Ru2Ge (#71)
functional: r²SCAN+SOC
ΔH_f: 0.08 eV per atom

AuSbS2 (#2)
functional: LDA
remark: doubtful: it includes the strain energy of another functional's geometry
ΔH_f: -0.14 eV per atom